We ran r2SCAN on CoNiSb (space group No. 129) and found that its V_zz(Ni) is 2.82 ×10²¹ V/m², its EFG asymmetry parameter η at the Ni site is 0.09, its abs(C_Q) for Ni is 11.0 MHz, its highest ν_NQR(Ni) is 5.53 MHz, its V_zz(Co) is -1.26 ×10²¹ V/m² and its EFG asymmetry parameter η at the Co site is 0.05.